Simulation summary

Crystal & Case & Functional & Mean oxygen-titanium bond length to the surface before the kick [Å] & QTAIM charge of the kicked O atom prior to the kick [e] & Average Bader charge on the bonded Ti neighbours prior to recoil [e] \\
\hline
TiN(100) with O on N sites, 11.2 per nm², starting from the bare surface & recoil ejection of O from the surface, oxygen at the very top of the slab, attached through 4 O–Ti bonds, recoiling perpendicularly outward, 0 K, 0.71 nm² cell & r2SCAN & 2.10 & -1.34 & 1.46 \\
bare anatase TiO2(101) & recoil ejection of O from the surface, oxygen at the very top of the slab, attached through 2 O–Ti bonds, recoiling perpendicularly outward, 0 K, 1.16 nm² cell & r2SCAN & 1.84 & -1.00 & 2.24 \\